Calculations on orthorhombic Mg3In2Sn3 (Immm, #71) with PET-OMAD-S (machine-learned potential) (remark: without LO-TO splitting) yield a highest-frequency Γ mode without LO–TO splitting of 198 cm⁻¹. With PBEsol, we obtain for orthorhombic HgGe2SnS4 (Cmmm, #65) an average volume per atom of 21 Å³/atom. With PBEsol, we obtain for orthorhombic MgTa2S4 (Imm2, #44) (pressurized to 16 GPa) an average volume per atom of 16 Å³/atom. Calculations on Ti3CrCN (Amm2) (spins parallel) with WC yield a net magnetization of 0.1 Bohr magnetons per atom.